First-principles data

Within r2SCAN, Y4AlGe4 (C2/m) is found to have a zz component of the Al electric-field-gradient tensor in its principal axis system of -2.24 ×10²¹ V/m², an asymmetry parameter of the electric field gradient at Al of 0.33, an absolute value of the nuclear quadrupole coupling constant of aluminum of 7.95 MHz and a frequency of the uppermost Al NQR line of 2.34 MHz. Within r2SCAN, Cr2IO8Pa (Cmmm, no. 65) is found to have an unsigned on-site spin magnetic moment (Cr, w/ SOC) of 2.42 μ_B. MnMo8Nb2 (C2/m, no. 12) was studied in r2SCAN, where its maximum sphere-projected spin moment equals 3.18 μ_B. Within HSE06, GeHgO6W (P312, no. 149) is found to have a computed E_g (direct) of 3.59 eV, a computed E_g (with SOC) of 3.00 eV and a computed spin-orbit-corrected direct band-gap energy of 3.51 eV.